Simulation summary

Q: What does DFT-PBEsol give for Cs2LuInI6 [P4/mmm] (P4/mmm order with 33% unlike pairs)?
A: The energy relative to the ordered Fm-3m structure is 69.91 meV per atom.

Task: estimate the optB88-vdW result for K2N6TaZr [P4/mmm] (P4/mmm ordering, 33% unlike pairs) (remark: doubtful: it includes the strain energy of another functional's geometry).
Answer: energy relative to the ordered Fm-3m structure 25.50 meV per atom

Q: What does DFT-PBEsol give for AuRuSc2 [P4/mmm] (remark: doubtful)?
A: The energy relative to the ordered Fm-3m structure is -64.90 meV per atom.

Task: estimate the AM05 result for GaHgIr2 [P42/mmc] (remark: doubtful: it includes the strain energy of another functional's geometry).
Answer: energy relative to the ordered Fm-3m structure -63.05 meV per atom

Q: What does r2SCANh give for CdF6Hf [P4/mmm] (P4/mmm ordering, 33% unlike pairs) (remark: doubtful: it includes the strain energy of another functional's geometry)?
A: The energy relative to the ordered Fm-3m structure is 268.2 meV per atom.

Task: estimate the vdW-DF-cx result for VRu2Ga [Pm-3m] (remark: doubtful: it includes the strain energy of another functional's geometry).
Answer: energy relative to the ordered Fm-3m structure 35.25 meV per atom

Task: estimate the RPA@r2SCAN result for Al2NiPt [P4/mmm] (P4/mmm ordering, 67% unlike pairs).
Answer: energy relative to the ordered Fm-3m structure 43.34 meV per atom

Q: What does MACE-MPA-0 (machine-learned potential) give for Mn2NbW [P4/mmm] (P4/mmm ordering, 33% unlike pairs)?
A: The energy relative to the ordered Fm-3m structure is -3.302 meV per atom.

Task: estimate the PET-OMat-S (machine-learned potential) result for Cl6Cs2HgPb [P4/mmm] (P4/mmm ordering, 33% unlike pairs).
Answer: energy relative to the ordered Fm-3m structure 2.626 meV per atom

Q: What does DFT-PBEsol give for AlIr2Zn [P42/mmc]?
A: The energy relative to the ordered Fm-3m structure is 4.345 meV per atom.

Q: What does GAM give for strontium aluminum niobate (Sr2AlNbO6) [P4/mmm] (P4/mmm ordering, 67% unlike pairs)?
A: The energy relative to the ordered Fm-3m structure is 38.66 meV per atom.

Q: What does optB86b-vdW give for GaMgNi2 [P42/mmc] (remark: doubtful: it includes the strain energy of another functional's geometry)?
A: The energy relative to the ordered Fm-3m structure is 18.40 meV per atom.

Task: estimate the PET-MAD-S 1.6 (machine-learned potential) result for AlInPt6 [P4/mmm] (P4/mmm ordering, 67% unlike pairs).
Answer: energy relative to the ordered Fm-3m structure -11.34 meV per atom

Q: What does GAM give for Co6MoTi [P4/mmm] (P4/mmm ordering, 67% unlike pairs) (remark: doubtful: it includes the strain energy of another functional's geometry)?
A: The energy relative to the ordered Fm-3m structure is -4.918 meV per atom.

Q: What does DFT-PBEsol give for Ca6O2SiSn [P4/mmm] (P4/mmm ordering, 33% unlike pairs)?
A: The energy relative to the ordered Fm-3m structure is -4.025 meV per atom.

Q: What does MACE-MPA-0 (machine-learned potential) give for F6NiTa [P4/mmm] (P4/mmm ordering, 67% unlike pairs)?
A: The energy relative to the ordered Fm-3m structure is 70.71 meV per atom.